Compound & Space group & Theory & Remark & Mixing enthalpy with respect to Pmm2 PbCd3SSe3 and Pmm2 PbZn3SSe3 [meV/atom] \\
\hline
Cd2ZnPbSSe3 & Pm, No. 6 & AM05 & doubtful: it includes the strain energy of another functional's geometry & 1.234 \\
PbZn2CdSSe3 & Pmm2 & BLYP & doubtful: the cell and its end members may not have kept one structure & 8.427 \\